Simulation summary

α-Al2O3 (space group R-3c), C on O's site next to interstitial H, charge 0, spin 1/2, about C1 symmetry, nucleus: Al with 5 O at 1.84 to 2.03 Å, 1 C at 1.97 Å and 1 H at 2.11 Å, 1.97 Å from the atom with the most spin by PBEsol on HSE06 geometries → ²⁷Al quadrupolar coupling constant -8.72 MHz, spin-up minus spin-down electron count in the atom's Voronoi cell 0.032 electrons
w-AlN, N vacancy adjacent to a substitutional C impurity at the N site, charge +1, spin 1/2, about Cs symmetry, nucleus: Al with 3 N at 1.83 to 1.85 Å, with the most spin, mean of 2 alike by DD-PBE0 on HSE06 geometries → ²⁷Al quadrupolar coupling constant 23.1 MHz, spin-up minus spin-down electron count in the atom's Voronoi cell 0.197 electrons